DFT results

| Formula | Symmetry | Case | observed | Theory | Remark | Total magnetic moment per atom [μB/atom] |
|---|---|---|---|---|---|---|
| CHfSiV | R3m | - | - | r2SCAN+D3(BJ) | - | 0.22 |
| MnNi$_{4}$ | R$\bar{3}$m | - | Ni0.8Mn0.2 (alloy): saturation moment per atom 0.43 μB (96 K, at elevated temperature, not extrapolated to 0 K, magnetization) | LDA (VWN) | - | 0.30 |
| CoF$_{6}$Ti | Fm$\bar{3}$m | - | - | r²SCAN | not the ground state | 0.38 |
| Co$_{11}$Ru | Pmm2 | (001) in-plane biaxial strain of -3%, no out-of-plane cell relaxation | - | GGA-PBE | - | 1.34 |
| FeO$_{3}$P | P4mm | under 5 GPa | - | GGA-PBE | - | 0.97 |
| CeB6 | Pm-3m | - | - | DFT-LDA | - | 0.09 |
| Sc2Fe17C3 | R-3m | - | - | revTPSS | - | 1.50 |
| O$_{9}$ReSr$_{3}$V$_{2}$ | C2 | - | - | r²SCAN | - | 0.00 |
| O$_{4}$RuTi | P2$_{1}$/c | - | - | GGA-PBEsol | - | 0.07 |
| nickel (Ni) | - | - | saturation moment per atom 0.604 μB (extrapolated to 0 K) | WC+SOC | - | 0.57 |
| Co$_{5}$Re$_{3}$ | Pmm2 | -1.2% (010) biaxial strain | - | GGA-PBEsol | - | 0.59 |
| Mn6PbGe | P-6m2 | - | - | optB86b-vdW | - | 1.20 |
| VSnSe4 | - | sheet | - | WC | - | 0.10 |
| potassium cobalt fluoride (KCoF$_{3}$) | P4/mmm | uniaxial strain ∥ [100]: -3%, transverse dimensions constant | - | AM05 | - | 0.00 |
| BiO$_{6}$Sc$_{2}$Ti | R32 | constrained to the TiYSc$_{2}$O$_{6}$ lattice | - | SCAN | - | 0.10 |
| BaCuF$_{4}$ | Cmc2$_{1}$ | - | - | rSCAN | - | 0.17 |
| CoFe$_{2}$Pt | I4/mmm | - | - | GGA-PBEsol | - | 1.78 |
| CrCuF$_{6}$Sr | P$\bar{3}$1c | - | - | r²SCAN | - | 0.33 |
| RhMn | P4/mmm | - | - | DFT-LDA | not the ground state | 0.45 |
| Co$_{2}$CuNi | Pmm2 | -2.4% (001) biaxial strain | - | GGA-PBE | - | 0.95 |
| F$_{2}$GeO$_{4}$V$_{2}$ | Pnma | +1% (100) biaxial strain | - | HSE | - | 0.44 |
| As$_{2}$BaCuFe | F222 | - | - | GGA-PBE | - | 0.00 |
| GaNi$_{2}$O$_{6}$P | Cmcm | - | - | r²SCAN | - | 0.00 |
| HfS$_{6}$TaV | P3m1 | - | - | PBE+D3(BJ) | - | 0.12 |
| Cr$_{3}$HfO$_{12}$Sr$_{4}$ | Cmmm | - | - | r²SCAN | - | 0.10 |
| Fe$_{2}$O$_{10}$P$_{3}$ | P2$_{1}$/m | - | - | PBE+U | - | 0.00 |
| KNi$_{2}$O$_{4}$Rb$_{3}$ | Amm2 | (001) in-plane biaxial strain of +2.4%, no out-of-plane cell relaxation | - | HSE | - | 0.40 |
| lead iron tantalate (Pb$_{2}$FeTaO$_{6}$) | P4/mmm | sheared by +1.8% between the [110] and [001] axes | - | GGA-PBEsol | not the ground state | 0.38 |
| Bi$_{2}$FeO$_{6}$Ru | R3 | - | - | DFT-LDA | - | 0.37 |
| LaNaO$_{6}$RuTa | F$\bar{4}$3m | - | - | GGA-PBEsol | - | 0.06 |
| Cr$_{2}$F$_{8}$InLi | I422 | AFM, alternating (101) planes | - | GGA-PBE | - | 0.00 |
| MnFe2Co | Immm | - | - | r²SCAN | - | 2.40 |